Calculated properties

1. Co4WTi5 (P4/mmm, No. 123): r2SCAN+rVV10 formation energy -0.2 eV per atom
2. ScLaMg6 (P4/mmm, No. 123): PBEsol formation energy -0.1 eV per atom
3. Sc2GeSe4 (Fd-3m, No. 227): GAM formation energy -0.9 eV per atom
4. Zn3MgS3Te (P3m1, No. 156): SCAN (remark: doubtful: it includes the strain energy of another functional's geometry) formation energy -1.0 eV per atom
5. Au4Pt (Immm, No. 71): HSE06 (remark: doubtful: it includes the strain energy of another functional's geometry) formation energy 0.0 eV per atom
6. NiW2TiSi4 (Pm, No. 6): HSE06 formation energy -0.2 eV per atom
7. C16H28N2S2Zn (C2): r2SCAN+D3(BJ) formation energy -0.2 eV per atom
8. Ag4Mo (I4/m, No. 87): LAK (remark: doubtful: it includes the strain energy of another functional's geometry) formation energy 0.5 eV per atom